DFT results

At the PBEsol level, the Mo5V4 (110) surface (C2/m) (7.4 Å thick layer) shows a work function φ of 4.1 eV.
At the N12 level, the Ir2Mg2Sr (100) surface (I4/mmm) (8.7 Å thick layer) shows a surface energy per unit area of 1.3 J/m².
At the RPA@r2SCAN level, Ga3AlMg2O8 (R-3m) shows a ΔE_mix vs. Fd-3m MgAl2O4 and Fd-3m MgGa2O4 of 9.060 meV per atom.
At the HSE12s level, the Ag4Au (10-11) surface (R-3m) (9.9 Å thick layer) shows a work function φ of 4.2 eV.